DFT results

Crystal; Symmetry; Case; Method; Remark; Result
RuSi; Pm-3m; in hydrostatic tension; RPBE; past the first instability in r2SCAN; hydrostatic tensile stress at a mean linear strain of 18% 35.3 GPa
Al3Ta; I4/mmm, No. 139; D022 structure, in hydrostatic tension; RPBE; -; "hydrostatic tensile stress at a mean linear strain of 0.8% 2.90 GPa; hydrostatic tensile stress at a mean linear strain of 2% 6.70 GPa; hydrostatic tensile stress at a mean linear strain of 4% 11.7 GPa; hydrostatic tensile stress at a mean linear strain of 6% 15.4 GPa; hydrostatic tensile stress at a mean linear strain of 8% 18.1 GPa; hydrostatic tensile stress at a mean linear strain of 10% 19.8 GPa"
NiSi; Pnma; MnP-type structure, axes b < a < c, in hydrostatic tension; DFT (PBEsol); "not well converged with the k-mesh, so an early peak may not be real; past the first instability in r2SCAN"; "hydrostatic tensile stress at a mean linear strain of 8% 24.4 GPa; hydrostatic tensile stress at a mean linear strain of 10% 26.2 GPa; hydrostatic tensile stress at a mean linear strain of 10.9% 25.4 GPa"